DFT results

With r²SCAN, we obtain for Sc3Ga5O12 (space group Ia-3d) a cell volume per atom of 10.7 Å3/atom. Calculations on the (010) surface of CsKAl6O4N4 (space group C222) with r²SCAN yield a valence band maximum below the vacuum level of 1.23 eV. With r²SCAN+rVV10, we obtain for Sr5Ta4O15 (space group P-3m1) a volumetric mass density of 7.35 g/cm^3, a formation energy ΔEcp relative to the most competing phases of 14 meV atom⁻¹ and an E_coh of 6.95 eV per atom. Calculations on CuBe4Te3SeI (space group P1) with HSE yield a magnetization M of 0.00 μB per atom. With r²SCAN, we obtain for a (2 1 0) slab of Na8Ca (space group I4/mmm) a surface energy σ of 0.26 J/m². With r²SCAN, we obtain for SrSn3Nb8O24 (space group P1) a formation energy of -2.71 eV per atom. Calculations on Ba3BiN (space group Pm-3m) with r²SCAN yield a magnetization M of 0.00 μB per atom. With r²SCAN, we obtain for Sc3Hf2TiC4 (space group C2/m) a volumetric mass density of 6.58 g/cm^3, a formation energy ΔEcp relative to the most competing phases of 14 meV atom⁻¹, an E_coh of 6.80 eV per atom and a DOS at EF of 0.43 per eV per atom. With r²SCAN, we obtain for a (0 1 0) slab of WGaB (space group Cmcm) (remark: on (010), next to Ga) an adsorption energy ΔE_ads of H2 dissociated into neighboring fragments, calculated with r2SCAN of -1.04 eV. With r²SCAN+rVV10, we obtain for Ba3ScSb3 (space group Cmce) a cell volume per atom of 40.5 Å3/atom. With r²SCAN, we obtain for WIrSi (space group Pnma) a bulk modulus K of 293 GPa. Calculations on LiNi2Sb (space group Fm-3m) with HSEsol yield a formation energy of -0.41 eV per atom. In experiments on SrCO3 (strontianite, Pnma), the density is 3.72 g/cm³ (298 K). Calculations on calcite-type SrCO3 (space group R-3c) with r²SCAN+U yield a volumetric mass density of 3.40 g/cm^3 and a formation energy ΔEcp relative to the most competing phases of 53 meV atom⁻¹. Calculations on RbMgAlP2 (space group P21/c) with r²SCAN yield a volumetric mass density of 2.69 g/cm^3 and an E_coh of 3.38 eV per atom. Calculations on GeAs (space group I41/a) with r²SCAN yield a cell volume per atom of 25.2 Å3/atom. With r²SCAN, we obtain for Zr5CdP4Te2 (space group P-3m1) a cell volume per atom of 21.8 Å3/atom.